r2SCAN shifted to the HSE06 gap run on Na2CrF8 (No. 12) finished: refractive index at 589 nm (along b) = 1.65, refractive index at 589 nm (at 27° from a) = 1.75, refractive index at 589 nm (at 51° from c) = 1.86
r2SCAN+rVV10 shifted to the HSE06 gap run on Rb2CeTbSe4 (No. 10) finished: refractive index at 589 nm (perpendicular to the ab plane) = 2.08, refractive index at 589 nm (along b) = 2.19, refractive index at 589 nm (along a) = 2.19
r2SCAN shifted to the HSE06 gap run on KNa(O2)2 (No. 13) finished: refractive index at 589 nm (at 55° from c) = 1.57, refractive index at 589 nm (along b) = 1.62, refractive index at 589 nm (at 28° from a) = 1.80
r2SCAN shifted to the HSE06 gap run on AgAuBr2F3 (P-1) finished: refractive index at 589 nm = 2.32
r2SCAN+U shifted to the HSE06 gap run on Ba2CoSbO6 (C2/m) finished: refractive index at 589 nm (along b) = 2.08, refractive index at 589 nm (at 32° from c) = 2.12, refractive index at 589 nm (at 52° from a) = 2.28
r2SCAN+rVV10 shifted to the HSE06 gap run on C18H14O2S2 (No. 2) finished: refractive index at 589 nm = 1.42
r2SCAN shifted to the HSE06 gap run on Sr3CdRhO6 (No. 167) finished: refractive index at 589 nm = 0.93
r2SCAN+rVV10 shifted to the HSE06 gap run on C20H18Fe3N4O18 (No. 2) finished: refractive index at 589 nm = 1.58
r2SCAN+U shifted to the HSE06 gap run on Rb2CuFeCl6 (No. 225) finished: refractive index at 589 nm = 3.09
r2SCAN shifted to the HSE06 gap run on SrCrOsO6 (No. 149) finished: refractive index at 589 nm = 1.23
r2SCAN shifted to the HSE06 gap run on Ag2H2F5 (No. 12) finished: refractive index at 589 nm = 0.78
r2SCAN shifted to the HSE06 gap run on Sr3Fe(CN)3 (No. 147) finished: refractive index at 589 nm (across c) = 3.03, refractive index at 589 nm (along c) = 1.98
r2SCAN+U+rVV10 shifted to the HSE06 gap run on VSe2F5 (No. 2) finished: refractive index at 589 nm = 1.47
r2SCAN+rVV10 shifted to the HSE06 gap run on Li2LaPuSe4 (No. 10) finished: refractive index at 589 nm (nearly perpendicular to the bc plane) = 2.47, refractive index at 589 nm (at 10° from c) = 2.67
r2SCAN+rVV10 shifted to the HSE06 gap run on PdAu2F8 (C2/m) finished: refractive index at 589 nm = 2.06
r2SCAN shifted to the HSE06 gap run on CuPtF6 (P-1) finished: refractive index at 589 nm (at 6° from b) = 1.82, refractive index at 589 nm (at 26° from a) = 1.83